Simulation summary

When Nb$_{6}$MoRu$_{5}$ intermetallic (space group Immm) is calculated with r2SCAN, the abs. cross section per particle volume (small sphere in water, 400–700 nm) is 7.4 μm²/μm³ and the abs. cross section per particle volume (small sphere in water, 700–1350 nm) is 4.1 μm²/μm³. When Zr$_{2}$AsSe$_{2}$ (space group R$\bar{3}$m) is calculated with r2SCAN+rVV10, the Fermi-level density of states is 0.35 per eV per atom. When the strontium magnesium antimonide SrMg$_{5}$Sb$_{4}$ (space group P$\bar{3}$m1) is calculated with r2SCAN+rVV10, the bulk-to-shear modulus ratio is 2.01, the longitudinal sound velocity is 4.25 km s⁻¹, the S-wave velocity V$_{S}$ is 2.32 km s⁻¹, the mean acoustic wave velocity is 2.59 km s⁻¹, the θ$_{D}$ is 254 K and the minimum lattice contribution to the thermal conductivity is 0.54 W/m-K. We ran r2SCAN+rVV10 on GaSnBi$_{2}$ intermetallic (space group P4/mmm) and found that its abs. cross section per particle volume (small sphere in water, 400–700 nm) is 6.7 μm²/μm³ and its abs. cross section per particle volume (small sphere in water, 700–1350 nm) is 2.1 μm²/μm³.